Simulation summary

BN [F-43m], Gd on B's site / HSE / nearest-neighbour Gd–N distance, charge state +1: 1.96 Å / Gd dopant offset from the lattice site at q = +1: 0.21 Å / nearest-neighbour Gd–N distance, charge state 0: 1.97 Å / Gd dopant offset from the lattice site at q = 0: 0.03 Å